First-principles data

With HSE06 hybrid DFT, we obtain for ScIrFeB2 (I-4m2) a calculated energy gap of 0.00 eV. Calculations on NiHf (Pm-3m) (on the lattice of NiTi) with DFT-LDA yield a density of states N(E) averaged over approximately E_F ± 0.2 eV of 0.795 states/eV per atom, an average Fermi velocity of 5.728 10⁵ m/s and a max. atomic spin moment m_s of 0.000 μ_B.